Calculated properties

Formula & Method & Threshold voltage [V] & Channel charge [10¹²/cm²] \\
\hline
TiN gate on 2.1 nm HfO$_2$ over a 0.5 nm SiO$_2$ interfacial layer (2 N incorporated in the O plane, 4 Hf in the contact plane, 2 of the second-plane sites vacant) & drift-diffusion with the PBEsol/HSE06 barrier & -0.180 & 16.2 \\